DFT results

LaScAu4Zn2 in R-3m
functional: r²SCAN
reflectance at 450 nm: 52 %
reflectance at 550 nm: 58 %
reflectance at 633 nm: 65 %
reflectance at 650 nm: 67 %